Compound	Space group	System	Theory	Remark	Result
In2Hf4N3	R-3m	-	DFT (r2SCAN)	-	mass density 11.76 g/cm^3; energy relative to the most stable decomposition products 41 meV per atom; cohesive energy per atom 6.29 eV atom⁻¹; density of states at the Fermi level 0.21 per eV per atom
magnesium hydrogen selenite	P2_1/c, no. 14	-	r²SCAN+U, scaled to measurement	-	Mn²⁺ emission energy (r2SCAN+U) 1.66 eV
HoRuSi	Pnma, no. 62	-	DFT (r2SCAN)	-	volume per atom 18 Å3/atom
GaAlSiO5	P-1, no. 2	-	DFT (r2SCAN)	-	volume per atom 10 Å3/atom
synthetic diamond (C) grown at 1700 °C and containing boron impurities at 10^17.3 per cm³	-	-	VASP (PBEsol with hybrid band edges)	-	base-10 logarithm of the hole concentration per cm³ 15.14; log10 of the solubility limit in cm⁻³ 19.76; dopant supersaturation -1.78 eV
B20 RuGe	-	-	DFT (r2SCAN)	-	volume per atom 14 Å3/atom
4H-SiC, doped with 10^18.9 cm⁻³ Al, grown at 1800 °C with anion share 1 and 10^−1 bar of hydrogen	-	-	HSE06 defect energies in mass action	hydrogen from H2 or its compound with the anion, whichever gives it the lower chemical potential	base-10 logarithm of the hole concentration per cm³ 17.74; log₁₀ of the charge carried by compensating defects in e per cm³ 14.14; log10 of the solubility limit in cm⁻³ 19.80; dopant supersaturation -0.691 eV
HfSnO4	Pmn2_1, no. 31	gap: HSE06	the Bethe-Salpeter equation (on r²SCAN's bands)	-	Eb^BSE (lowest singlet exciton) 0.312 eV